DFT (r2SCAN) gives the (100) surface of rock-salt BaO (Fm-3m) a surface energy of 0.4 J/m².
hybrid DFT (HSE06) gives rock-salt CdO a calculated band gap of 0.9 eV. In experiments on CdO (Fm-3m), the optical gap is 2.2 eV.